r²SCAN with HSE06 band edges run on K2SrP4O12 (space group I-4), La incorporated on the Sr sublattice, at the allowed chemical potentials that minimize its formation energy (remark: further charges may be stable) finished: formation energy (EF = Eg/2) = -0.23 eV
r²SCAN with HSE06 band edges run on In2GeS4 (space group Pnma), Ge vacancy, in the growth that favours it most finished: formation energy (EF = Eg/2) = 0.93 eV
r²SCAN+rVV10 with HSE06 band edges run on SrCaMgSbAs (space group Cmc21), La incorporated on the Sr sublattice, at the allowed chemical potentials that minimize its formation energy finished: formation energy (EF = Eg/2) = 0.22 eV
r²SCAN with HSE06 band edges run on zinc-blende gallium phosphide (space group F-43m), Ni incorporated on the Ga sublattice, at the allowed chemical potentials that minimize its formation energy (remark: further charges may be stable) finished: formation energy (EF = Eg/2) = 1.20 eV